{"formula": "AgSnSb", "sg": "Ima2", "xc": "hybrid DFT (HSE06)", "remark": "doubtful: the k-mesh, or the interpolation on it, may be too coarse", "near-Fermi-level density of states (DOS, window half-width ≈ 0.4 eV) [states/eV per atom]": 0.398, "maximum zone-centre vibrational frequency of the computational cell [cm⁻¹]": 147.2}
{"formula": "ZrTiTa₂Nb₄Ge₄", "sg": "I4mm", "xc": "hybrid DFT (HSE06)", "near-Fermi-level density of states (DOS, window half-width ≈ 0.4 eV) [states/eV per atom]": 0.319, "TiTaNb₂Ge₂–ZrTaNb₂Ge₂ mixing energy (P4mm endmembers as reference) [meV per atom]": 6.667}
{"formula": "Ni₆BiSb", "sg": "Cmmm", "xc": "vdW-DF3-opt2", "near-Fermi-level density of states (DOS, window half-width ≈ 0.4 eV) [states/eV per atom]": 0.945, "Ni₃Sb–Ni₃Bi mixing energy (I4/mmm endmembers as reference) [meV per atom]": 5.142}
{"formula": "Sc₃RuRh₂", "sg": "P3̄m1", "xc": "optB88-vdW", "near-Fermi-level density of states (DOS, window half-width ≈ 0.4 eV) [states/eV per atom]": 0.372}
{"formula": "MgAuGa", "sg": "F4̄3m", "xc": "DFT-PBEsol", "near-Fermi-level density of states (DOS, window half-width ≈ 0.4 eV) [states/eV per atom]": 0.376}
{"formula": "Co₄GaAl₂Sn", "sg": "Pmmm", "xc": "DFT-PBEsol", "near-Fermi-level density of states (DOS, window half-width ≈ 0.4 eV) [states/eV per atom]": 0.550, "near-E_F spin polarization [%]": 16.94, "Hill shear modulus [GPa]": 84.98, "modulus of elasticity (Hill average) [GPa]": 220.9, "maximum zone-centre vibrational frequency of the computational cell [cm⁻¹]": 331.6, "largest local magnetic moment (spin contribution) [μ_B]": 0.591}
{"formula": "ordered Mg₀.₆Zn₀.₄", "sg": "Immm", "xc": "HSEsol", "near-Fermi-level density of states (DOS, window half-width ≈ 0.4 eV) [states/eV per atom]": 0.274}
{"formula": "Hf2ZrPd3Zn6", "sg": "Imm2", "xc": "TM", "near-Fermi-level density of states (DOS, window half-width ≈ 0.4 eV) [states/eV per atom]": 0.420}
{"formula": "BeZnPb2As4", "sg": "I-4", "xc": "DFT (LDA)", "near-Fermi-level density of states (DOS, window half-width ≈ 0.4 eV) [states/eV per atom]": 0.115}
{"formula": "Pt₂AgB", "sg": "Cmmm", "xc": "HSE12s", "near-Fermi-level density of states (DOS, window half-width ≈ 0.4 eV) [states/eV per atom]": 0.253}
{"formula": "Ti₂AsS₂", "sg": "C2/m", "xc": "rVV10", "near-Fermi-level density of states (DOS, window half-width ≈ 0.4 eV) [states/eV per atom]": 0.875, "maximum zone-centre vibrational frequency of the computational cell [cm⁻¹]": 340.0}
{"formula": "HfZrTiN3", "sg": "C2", "xc": "DFT-PBEsol", "near-Fermi-level density of states (DOS, window half-width ≈ 0.4 eV) [states/eV per atom]": 0.386}